Computed values

[PET-OMat-S (machine-learned potential)] ReCoGe (space group P63/mmc) (remark: without LO-TO splitting): ω_max(Γ) = 262 cm⁻¹
[HSE12s] GaVF6 (space group R-3), +0.75% biaxial strain in the (0001) plane (remark: without LO-TO splitting): ω_max(Γ) = 692 cm⁻¹
[DFT-PBEsol] CuRh2Pt (space group I-4m2) (remark: without LO-TO splitting): ω_max(Γ) = 247 cm⁻¹
[SevenNet-l3i5 (machine-learned potential)] CuNi2Hf3 (space group P4/mmm) (remark: without LO-TO splitting): ω_max(Γ) = 145 cm⁻¹
[PET-OMat-S (machine-learned potential)] V3Ta2TiN6 (space group P3m1) (remark: without LO-TO splitting): ω_max(Γ) = 655 cm⁻¹
[rev-vdW-DF2] Ca2AsPS6 (space group R3) (remark: without LO-TO splitting): ω_max(Γ) = 535 cm⁻¹
[GAM] NiAgGaAl (space group F-43m) (remark: without LO-TO splitting): ω_max(Γ) = 271 cm⁻¹
[PET-OMat-S (machine-learned potential)] AuPd3 (space group I4/mmm), -2.25% biaxial strain in the (100) plane (remark: without LO-TO splitting): ω_max(Γ) = 200 cm⁻¹
[SevenNet-0 (machine-learned potential)] RhIrNb2 (space group P4/mmm) (remark: without LO-TO splitting): ω_max(Γ) = 176 cm⁻¹
[DFT (r2SCAN)] Au5Nb (space group Cmmm), -0.8% uniaxial strain along [001] (remark: without LO-TO splitting): ω_max(Γ) = 165 cm⁻¹
[SevenNet-0 (machine-learned potential)] WMoRu5Rh (space group Amm2) (remark: without LO-TO splitting): ω_max(Γ) = 213 cm⁻¹
[hybrid DFT (HSE06)] Pt3ZnY2 (space group R-3m), on the lattice of Y2ZnNi3 (remark: without LO-TO splitting): ω_max(Γ) = 328 cm⁻¹